DFT results

At the r²SCAN ΔSCF level, an In atom (with a share of the trapped electrons; neighbours O at 2.08, 2.28, 2.34 and 2.40 Å; nearest metal Ga at 2.79 Å; 4.92 Å from the defect) at interstitial H (charge -1; as a hydroxyl; nearest metals Ga at 2.3 Å, Ga at 2.6 Å, Zn at 2.6 Å, Ga at 2.7 Å and In at 2.9 Å) in amorphous In-Ga-Zn-O (In:Ga:Zn = 3:2:1) (remark: not checked against measurements; a learned potential made the glass; it may ionize in a larger cell; metals trap two of the electrons, and in HSE06 such forms are almost never as stable as charge +1; without the cell's charged background, about 0.2 eV higher per unit of positive charge) shows an In 3d BE shift vs. mean In BE of the defect-free film of -0.41 eV.
At the HSE06 ΔSCF on r²SCAN geometries level, an In atom (with a share of the trapped electrons; neighbours O at 2.11, 2.16, 2.34 and 2.53 Å; nearest metal In at 3.01 Å; 1.76 Å from the defect) at an O vacancy (charge 0; the missing O was bonded to 3 In; nearest metals In at 1.8 Å, In at 1.9 Å, In at 2.4 Å, Zn at 3.0 Å and In at 3.8 Å) in In-Zn-O in the amorphous phase (In:Zn at. ratio 5:1) (remark: not checked against measurements; a learned potential made the glass) shows an In 3d BE shift vs. mean In BE of the defect-free film of -0.41 eV.
At the HSE06 ΔSCF on r²SCAN geometries level, an In atom (with a share of the trapped electrons; neighbours O at 2.10, 2.16, 2.18 and 2.20 Å; nearest metal Zn at 3.10 Å; 1.94 Å from the defect) at an O vacancy (charge 0; the missing O was bonded to 3 In and 1 Zn; nearest metals Zn at 1.9 Å, In at 1.9 Å, In at 2.1 Å, In at 2.3 Å and Ga at 3.3 Å) in amorphous In-Ga-Zn-O (In:Ga:Zn = 2:1:3) (remark: not checked against measurements; a learned potential made the glass) shows an In 3d BE shift vs. mean In BE of the defect-free film of -0.38 eV.
At the HSE06 ΔSCF on r²SCAN geometries level, an In atom (neighbours O at 2.05, 2.07 and 2.10 Å; H at 1.75 Å; nearest metal In at 3.40 Å; 1.75 Å from the defect) at interstitial H (charge -1; as H on metal; nearest metals In at 1.7 Å, In at 2.2 Å, In at 2.6 Å, In at 2.8 Å and In at 2.9 Å) in amorphous In$_{2}$O$_{3}$ (a-In$_{2}$O$_{3}$) (remark: not checked against measurements; a learned potential made the glass; usually not the lowest form at this charge; without the cell's charged background, about 0.2 eV higher per unit of positive charge) shows an In 3d BE shift vs. mean In BE of the defect-free film of 0.09 eV.
According to LAK ΔSCF on r²SCAN geometries, an In atom (neighbours O at 2.10, 2.11, 2.17, 2.27 and 2.35 Å; H at 1.89 Å; nearest metal Ga at 3.16 Å; 1.89 Å from the defect) at an O vacancy holding one H (charge +1; as H on metal; the missing O was bonded to 3 In and 1 Ga; nearest metals In at 2.2 Å, In at 2.2 Å, In at 2.2 Å, Ga at 2.3 Å and Ga at 4.0 Å) in In-Ga-O in the amorphous phase (In:Ga at. ratio 2:1) (remark: not checked against measurements; a learned potential made the glass; without the cell's charged background, about 0.2 eV higher per unit of positive charge) has an In 3d BE shift vs. mean In BE of the defect-free film of 0.03 eV.
At the LAK ΔSCF on r²SCAN geometries level, an In atom (neighbours O at 2.07, 2.14, 2.19, 2.25, 2.29, 2.37 and 2.55 Å; nearest metal In at 3.02 Å) in amorphous In-Ga-Zn-O (In:Ga:Zn = 4:1:1) (defect-free, quenched sample 7) (remark: not checked against measurements; a learned potential made the glass) shows an In 3d BE shift vs. mean In BE of the defect-free film of -0.09 eV.
According to LAK ΔSCF on r²SCAN geometries, an In atom (neighbours O at 2.13, 2.16, 2.18, 2.21 and 2.61 Å; H at 1.81 Å; nearest metal In at 3.24 Å; 1.81 Å from the defect) at interstitial H (charge -1; as H on metal; nearest metals In at 1.8 Å, In at 1.9 Å, In at 3.0 Å, In at 3.4 Å and Zn at 3.7 Å) in In-Zn-O in the amorphous phase (In:Zn at. ratio 2:1) (remark: not checked against measurements; a learned potential made the glass; usually not the lowest form at this charge; includes a lasting rearrangement of the glass; without the cell's charged background, about 0.2 eV higher per unit of positive charge) has an In 3d BE shift vs. mean In BE of the defect-free film of 0.10 eV.